First-principles data

compound & space group & system & theory & result \\
\hline
CuOSc3 & Pm-3m & - & r2SCAN+rVV10 & area-weighted mean surface energy from the Wulff construction 1.468 J/m2; equilibrium morphology flatness 1; degree of elongation of the equilibrium particle shape 1; E_f of a 5 nm nanoparticle -1.208 eV atom⁻¹ \\
AlB8Hf3 & P6/mmm & - & DFT-LDA & area-weighted mean surface energy from the Wulff construction 2.59 J/m2; proportion of the equilibrium particle surface occupied by the dominant facet type 46 %; equilibrium morphology flatness 2.009; degree of elongation of the equilibrium particle shape 1; Wadell sphericity of the Wulff polyhedron 0.87; E_f of a 5 nm nanoparticle -0.589 eV atom⁻¹ \\
Ba4O12PtTi3 & R-3m & - & r2SCAN meta-GGA & area-weighted mean surface energy from the Wulff construction 1.03 J/m2; proportion of the equilibrium particle surface occupied by the dominant facet type 40 %; equilibrium morphology flatness 1; degree of elongation of the equilibrium particle shape 1.34; Wadell sphericity of the Wulff polyhedron 0.93; E_f of a 5 nm nanoparticle -2.881 eV atom⁻¹ \\
Ba3MoN4 & Pbca & - & r2SCAN meta-GGA & area-weighted mean surface energy from the Wulff construction 0.63 J/m2; proportion of the equilibrium particle surface occupied by the dominant facet type 54 %; equilibrium morphology flatness 1.21; degree of elongation of the equilibrium particle shape 1.23; E_f of a 5 nm nanoparticle -0.965 eV atom⁻¹ \\
N4Sc5Zr & C2/m & - & r2SCAN meta-GGA & area-weighted mean surface energy from the Wulff construction 1.287 J/m2; equilibrium morphology flatness 1.16; degree of elongation of the equilibrium particle shape 1; Wadell sphericity of the Wulff polyhedron 0.81; E_f of a 5 nm nanoparticle -1.529 eV atom⁻¹ \\
Si4TaZr5 & P4/mbm & - & r2SCAN meta-GGA & area-weighted mean surface energy from the Wulff construction 2.144 J/m2; proportion of the equilibrium particle surface occupied by the dominant facet type 41 %; equilibrium morphology flatness 1.05; degree of elongation of the equilibrium particle shape 1; Wadell sphericity of the Wulff polyhedron 0.96; E_f of a 5 nm nanoparticle -0.594 eV atom⁻¹ \\
N4Sc5 & R-3m & - & DFT (PBEsol) & area-weighted mean surface energy from the Wulff construction 1.38 J/m2; equilibrium morphology flatness 1.086; degree of elongation of the equilibrium particle shape 1; E_f of a 5 nm nanoparticle -1.712 eV atom⁻¹ \\
Al2CTi6 & P-3m1 & - & r2SCAN meta-GGA & area-weighted mean surface energy from the Wulff construction 2.00 J/m2; proportion of the equilibrium particle surface occupied by the dominant facet type 31.7 %; equilibrium morphology flatness 1; degree of elongation of the equilibrium particle shape 1.06; Wadell sphericity of the Wulff polyhedron 0.94; E_f of a 5 nm nanoparticle -0.230 eV atom⁻¹ \\
FeMn5 & C2/m & - & r2SCAN meta-GGA & area-weighted mean surface energy from the Wulff construction 1.79 J/m2; equilibrium morphology flatness 1.04; degree of elongation of the equilibrium particle shape 1; E_f of a 5 nm nanoparticle 0.214 eV atom⁻¹ \\
Zr4CN & C2/m & - & r2SCAN meta-GGA & area-weighted mean surface energy from the Wulff construction 1.71 J/m2; equilibrium morphology flatness 1.131; degree of elongation of the equilibrium particle shape 1.04; Wadell sphericity of the Wulff polyhedron 0.89; E_f of a 5 nm nanoparticle -0.780 eV atom⁻¹ \\
La5Ge3 & P63/mcm & face: (0 0 1) & r2SCAN meta-GGA & area-weighted mean surface energy from the Wulff construction 0.86 J/m2; equilibrium morphology flatness 1.19; degree of elongation of the equilibrium particle shape 1; Wadell sphericity of the Wulff polyhedron 0.98; E_f of a 5 nm nanoparticle -0.610 eV atom⁻¹; contribution of {001} to the surface area of the equilibrium crystal shape (ECS) 2 % \\
Fe4Ni3 & I4/mmm & - & r2SCAN meta-GGA & area-weighted mean surface energy from the Wulff construction 2.47 J/m2; proportion of the equilibrium particle surface occupied by the dominant facet type 37 %; equilibrium morphology flatness 1; degree of elongation of the equilibrium particle shape 1.012; Wadell sphericity of the Wulff polyhedron 0.96; E_f of a 5 nm nanoparticle 0.135 eV atom⁻¹ \\